Calculated properties

Task: estimate the DFT-LDA result for the (001) monoclinic NiPtSiGe surface (space group P2₁) (14.1 Å thick film).
Answer: E_vac − EF 5.0 eV

Task: estimate the DFT (PBEsol) result for a 2D sheet of Zr₄Se₄Te₃S.
Answer: E_vac − EF 5.1 eV

Task: estimate the DFT (PBE) result for the (101̄0) hexagonal CuCo surface (space group P6₃/mmc) (6.5 Å thick film).
Answer: surface formation energy 1.7 J/m²

Task: estimate the DFT (PBEsol) result for the (100) tetragonal GaSb surface (space group I4̄m2) (10.9 Å thick film).
Answer: DOS within ~0.2 eV of EF 0.369 states/eV per atom

Task: estimate the DFT (PBEsol) result for ScTlSe2 (space group R-3m).
Answer: volume 25 Å³ per atom

Q: What does DFT (PBE) give for monoclinic Na₄SiGeO₆ (space group Cm)?
A: The nearest-neighbor distance averaged over O atoms is 1.687 Å.

Q: What does MACE-MPA-0+D3(BJ) (machine-learned potential) give for monoclinic Bi₄Sb₄S₆Te₅Se (space group Pm)?
A: The arithmetic mean of the Voigt and Reuss shear moduli is 17.11 GPa, the isotropic Young's modulus in the Voigt–Reuss–Hill (VRH) scheme is 44.22 GPa, the maximum zone-centre vibrational frequency of the computational cell is 259.7 cm-1, the E_mix (ref. Bi₂Sb₂S₃Te₃ and Bi₂Sb₂S₃Se₃, both R3m) is -1.280 meV/atom and the VRH Poisson's ratio is 0.292.

Q: What does rev-vdW-DF2 give for a 2D sheet of hexagonal BAs (space group P6₃/mmc) (layer count 3)?
A: The mean distance to the closest neighbouring atom is 1.958 Å and the average spacing between neighboring layers is 3.706 Å.

Q: What does DFT (PBE) give for the (100) tetragonal Ga₂InPAs₂ surface (space group I4̄m2) (6.1 Å thick film) (remark: doubtful: it includes the strain energy of another functional's geometry)?
A: The surface formation energy is 0.6 J/m².

Q: What does revPBE+D3(BJ) give for the (11-20) surface of In3GaN3As (space group P3m1) (5.4 Å film) (remark: doubtful: it includes the strain energy of another functional's geometry)?
A: The surface formation energy is 1.0 J/m².

Task: estimate the r2SCAN meta-GGA result for the (001) surface of B20 MnSi (space group P213) (11.2 Å film).
Answer: total magnetic moment per atom 1.0 μB per atom

Q: What does PET-OMat-S (machine-learned potential) give for neutral Cr on the Cu site in rhombohedral CrCuS₂ (space group R3m) (28 atoms per supercell, pure elements as reference)?
A: The energy of formation is 0.6 eV.

Experimentally, NbSi2 (P6222) has a work function of 4.19 eV (298 K).
Q: What does DFT-LDA give for the (0001) C40 NbSi₂ surface (8.8 Å thick film)?
A: The E_vac − EF is 4.2 eV.

Q: What does SevenNet-l3i5+D3(BJ) (machine-learned potential) give for a neutral Si vacancy in Ru2GeSi (space group P21) (32-atom cell, from the pure elements)?
A: The energy of formation is 2.8 eV.

Q: What does DFT (PBE) give for the (001) surface of Ru2Al3 (space group I4/mmm) (14.3 Å film)?
A: The E_vac − EF is 3.3 eV.

Q: What does DFT-LDA give for cubic Ta (space group Im3̄m)?
A: The DOS within ~0.2 eV of EF is 1.324 states/eV per atom and the average Fermi velocity is 6.136 10⁵ m/s.